Calculated properties

tetragonal SrAg₂SnTe₄ (I4̄2m); r2SCAN+rVV10; density: 6.03 g/cm³; cohesive energy: 3.27 eV/atom; states at Fermi level: 0.041 per eV per atom
TlCl2 (I41/a); r2SCAN+rVV10; share of Tl s in the valence edge: 35 %
rhombohedral Cr₂Be₃Ga (R3̄m), spin-restricted; r2SCAN; energy of formation: -0.02 eV/atom
orthorhombic manganese chromate (MnCrO₄) (Cmmm); PBE; largest atomic moment: 2.29 μB; magnetisation: 0.00 T; size of the spin polarisation at Fermi level: 0.0 %; lead of parallel spins over the best other order: -46 meV per magnetic atom; vs lab value: Mn0.5Cr0.5O2 (alloy, orthorhombically distorted rutile, CaCl2 type, Pnnm): saturation moment per atom 0.107 μB
tetragonal Pt₄AgHg₃ (I4/mmm); r2SCAN; bulk modulus: 168 GPa
ScSiBO5 (C2/c); HSE06; calculated least direct gap: 6.20 eV
CsAgCoF6 (C2/c); r2SCANh; volume: 16.6 Å³/atom
half-Heusler LiMgP; r2SCAN; energy of formation: -0.90 eV/atom